Crystal, System, Method, Remark, Intensity-weighted average harmonic wavenumber [cm^-1]
amorphous SiO2 surface carrying 4.1 × 10¹⁴ OH/cm², "band of the rock of CH3 bonded to C (mixed with the C-C stretch of CH3 bonded to C; the higher in wavenumber of 2 such; 2 modes per cell) at the reacting site after the step O-H* + O-Hf(NEtMe)3* → (O)2Hf(NEtMe)2* + HNEtMe (earlier: Hf(NEtMe)4 binds at O-H and loses NEtMe as HNEtMe), 1.5 nm² surface cell", rev-vdW-DF2, "such values missed their lab check in r2SCAN+rVV10; one small patch, and a learned potential made the glass; the product may have lower forms", 1044